According to DFT-LDA, PbSiCSn (space group R3m) (at 4.5 GPa) has a density of states within about 0.2 eV of the Fermi level of 0.334 states/eV per atom.

At the GGA-PBEsol level, TiIn (space group P4/mmm) (same cell size and shape as TiAl) shows a density of states within about 0.2 eV of the Fermi level of 0.711 states/eV per atom and a mean Fermi velocity of 3.899 10⁵ m/s.

According to r²SCAN, Al2Re (space group P-3m1) has a density of states within about 0.2 eV of the Fermi level of 0.208 states/eV per atom and a mean Fermi velocity of 8.633 10⁵ m/s.

According to r2SCAN+rVV10, 1T-NbSe2 (space group P-3m1) has a density of states within about 0.2 eV of the Fermi level of 0.594 states/eV per atom and a mean Fermi velocity of 4.587 10⁵ m/s.